Task: estimate the PBEsol result for wurtzite zinc(II) selenide.
Answer: ρ 5.368 g/cm³, mean nearest-neighbor separation 2.438 angstrom, a 3.974 angstrom, unit-cell parameter c 6.530 angstrom and average distance from the Se site to its 4 nearest neighbors 2.439 angstrom
Measurements on ZnSe (P63mc) find a density of 5.26 g/cm³ (wurtzite, 300 K) and a = 4, c = 6.54 Å (hexagonal).